Simulation summary

1. pristine monoclinic ZrO2(-111), surface Zr atom (bonded to 6 O, and to S of the adsorbate; 1.3 Å below the adsorbate-free surface's top heavy atom) beside reacted BuSH (split into C4H9S (on Zr) and H (on O)), coverage = 0.75/nm2: HSE06 ΔSCF on r²SCAN+rVV10 geometries (remark: its lab check passed, but had no case like this; its calibration, in a metal, may not carry over; other products may be lower; less sure for a transition metal in a compound) Zr 3d5/2 core-level binding energy (CLBE, from the surface's pre-adsorption vacuum level, aligned to one measured peak) 186.51 eV